First-principles data

4H-germanium carbide (P63mc) was studied in PET-OMat-S (machine-learned potential), where its atomic volume equals 12.2 Å³/atom.

Within MACE-MPA-0 (machine-learned potential), Co6Al5Ge (Cmmm) is found to have a B0 of 194 GPa.